First-principles data

According to VASP (PBE-D3), SiGeO₄ in the SSZ-35 (STF) framework at 6 bar and 375 K (100% SF₆) has an intracrystalline diffusion barrier of 6.65 RT.